DFT results

Al3 Se2 Te2 [C2/m], (100) plane strained biaxially by +0.75%; DFT-HSE06; density of electronic states g(E) within roughly 0.2 eV on either side of the Fermi level: 0.209 states/eV per atom; total energy per atom referenced to zero strain: 0.914 meV/atom; average of the two in-plane principal stresses (tension taken as positive): 0.807 GPa
Ga1 Re2 Ta1 [P4/mmm]; v2-sregTM; density of electronic states g(E) within roughly 0.2 eV on either side of the Fermi level: 0.781 states/eV per atom; mean Fermi speed: 4.458 10⁵ m/s
Pb2SnZnTe4 [P4/mmm]; DFT-PBEsol; density of electronic states g(E) within roughly 0.2 eV on either side of the Fermi level: 0.229 states/eV per atom
Sc2PSb [P63/mmc]; DFT-r2SCAN; density of electronic states g(E) within roughly 0.2 eV on either side of the Fermi level: 0.252 states/eV per atom; polycrystalline shear modulus in the Voigt-Reuss-Hill approximation: 51.68 GPa; Young's modulus (Voigt–Reuss–Hill average): 128.9 GPa; stiffness matrix element C11: 133.9 GPa; stiffness matrix element C12: 48.94 GPa; stiffness matrix element C13: 63.42 GPa
CoPt5Cu4 [P4/mmm]; DFT-HSE06; density of electronic states g(E) within roughly 0.2 eV on either side of the Fermi level: 0.372 states/eV per atom; electron spin polarization in an energy window around E_F: -7.55 %; highest spin moment of any atom: 2.490 Bohr magnetons
VB [I41/amd], at 10 GPa; DFT-HSE06; density of electronic states g(E) within roughly 0.2 eV on either side of the Fermi level: 0.226 states/eV per atom
Cr1 Ge4 Ni1 Y2 [Amm2]; DFT-PBEsol (remark: not the ground state); density of electronic states g(E) within roughly 0.2 eV on either side of the Fermi level: 0.573 states/eV per atom; electron spin polarization in an energy window around E_F: -27.10 %; polycrystalline shear modulus in the Voigt-Reuss-Hill approximation: 25.64 GPa; Young's modulus (Voigt–Reuss–Hill average): 70.67 GPa; highest spin moment of any atom: 2.588 Bohr magnetons; VRH Poisson's ratio: 0.378
SrHg2InBi [C2/m], +2% biaxial strain in the (010) plane, other dimensions held; BEEF-vdW (remark: doubtful); density of electronic states g(E) within roughly 0.2 eV on either side of the Fermi level: 0.273 states/eV per atom
Fe2 Ir1 Pt3 Rh3 [Cm], (010) plane strained biaxially by +0.5%; DFT-r2SCAN (remark: not the ground state); density of electronic states g(E) within roughly 0.2 eV on either side of the Fermi level: 1.042 states/eV per atom; electron spin polarization in an energy window around E_F: -0.86 %; highest spin moment of any atom: 3.312 Bohr magnetons
CaCu4In [F-43m], +3% biaxial strain in the (110) plane; OFR2; density of electronic states g(E) within roughly 0.2 eV on either side of the Fermi level: 0.476 states/eV per atom
inverse Heusler Mn2CoGe [F-43m], -2.25% biaxial strain in the (001) plane, other dimensions held; DFT-r2SCAN (remark: doubtful: the run may have ended in a false, metastable or unconverged electronic or spin state); density of electronic states g(E) within roughly 0.2 eV on either side of the Fermi level: 0.690 states/eV per atom; mean Fermi speed: 3.350 10⁵ m/s; electron spin polarization in an energy window around E_F: -45.17 %; highest spin moment of any atom: 3.685 Bohr magnetons; element-resolved orbital moment for the most magnetic element: 0.013 Bohr magnetons; total energy per atom referenced to zero strain: 11.69 meV/atom
Ti2Ni6B [Fm-3m]; DFT (LDA); density of electronic states g(E) within roughly 0.2 eV on either side of the Fermi level: 1.393 states/eV per atom